crystal & space group & case & theory & result \\
\hline
intermetallic ThGa$_2$ & I4$_1$/amd & +0.8% isotropic strain within the (001) plane & GGA-PBEsol & lowest zone-center optical phonon frequency (negative if imaginary) 54.05 cm⁻¹ \\
Ce$_2$SnSiO$_8$ & I$\bar{4}$m2 & +2% isotropic strain within the (110) plane & SevenNet-0 (machine-learned potential) & lowest zone-center optical phonon frequency (negative if imaginary) 66.12 cm⁻¹ \\
gallium telluride GaTe & - & two-dimensional (2D) nanosheet, +3% in-plane uniaxial strain perpendicular to the shortest lattice vector, other dimensions fixed & GGA-PBEsol & lowest zone-center optical phonon frequency (negative if imaginary) 42.54 cm⁻¹ \\
ZrSi5C6 & P3m1 & - & PET-OMAD-S (machine-learned potential) & lowest zone-center optical phonon frequency (negative if imaginary) -83.31 cm⁻¹ \\
cubic antiperovskite Ca$_3$NBi & - & - & GGA-PBEsol & lowest zone-center optical phonon frequency (negative if imaginary) 101.0 cm⁻¹ \\
CsRbSbTlCl$_6$ & F$\bar{4}$3m & - & GGA-PBEsol & lowest zone-center optical phonon frequency (negative if imaginary) -49.68 cm⁻¹ \\
intermetallic LiCaAgAl & F$\bar{4}$3m & - & GGA-PBE & lowest zone-center optical phonon frequency (negative if imaginary) 110.2 cm⁻¹ \\
PbSnO2S & P4/mmm & - & SevenNet-l3i5 (machine-learned potential) & lowest zone-center optical phonon frequency (negative if imaginary) -153.8 cm⁻¹ \\
aluminum niobium vanadium nitride AlNb$_4$VN$_6$ & P3m1 & - & MACE-MPA-0 (machine-learned potential) & lowest zone-center optical phonon frequency (negative if imaginary) 48.48 cm⁻¹ \\
SnGeSiN$_4$ & Pm & - & PET-OMat-S (machine-learned potential) & lowest zone-center optical phonon frequency (negative if imaginary) 79.54 cm⁻¹ \\
tantalum platinum silicide TaPtSi & F$\bar{4}$3m & fixed TaNiSi cell & GGA-PBEsol & lowest zone-center optical phonon frequency (negative if imaginary) 249.7 cm⁻¹ \\
SiGeO$_4$ & Pmn2$_1$ & - & GGA-PBE & lowest zone-center optical phonon frequency (negative if imaginary) 176.9 cm⁻¹; orientationally averaged electronic relative permittivity ε$_r$,∞ 3.934; polarization-averaged long-wavelength refractive index 1.983 \\
cesium bismuth oxide CsBiO$_2$ & C2/c & - & AM05 & lowest zone-center optical phonon frequency (negative if imaginary) 51.86 cm⁻¹ \\
lanthanum scandium aluminum oxide La$_2$ScAlO$_6$ & P2$_1$/c & - & MACE-MPA-0 (machine-learned potential) & lowest zone-center optical phonon frequency (negative if imaginary) 86.58 cm⁻¹ \\
tetradymite-type Sb$_2$SeTe$_2$ & - & +1.6% isotropic strain within the (0001) plane & PET-OMat-S+D3(BJ) (machine-learned potential) & lowest zone-center optical phonon frequency (negative if imaginary) 51.94 cm⁻¹ \\
InGaPSb & P3m1 & +2.4% isotropic strain within the (0001) plane & DFT-LDA & lowest zone-center optical phonon frequency (negative if imaginary) 43.55 cm⁻¹ \\